r2SCAN-L run on TaTiRu₂ (P4/mmm, #123) (remark: doubtful: it includes the strain energy of another functional's geometry) finished: energy of mixing from TiRu and TaRu in the Pm-3m structure = -22.97 meV/atom